r²SCAN run on trigonal Hg3Al3S3IBr2 [P31m, no. 157] (remark: doubtful: the cell and its end members may not have kept one structure) finished: E_mix (ref. HgAlSBr and HgAlSI, both P3m1) = -6.367 meV/atom